Simulation summary

At the r2SCAN level, the (411) surface of CoNi8 (I4/mmm) shows a surface formation energy of 2.47 J m⁻².

According to r2SCAN, the (311) face of Ru2AlSi (ruthenium aluminum silicide) (Fm-3m, #225) has a surface formation energy of 2.72 J m⁻².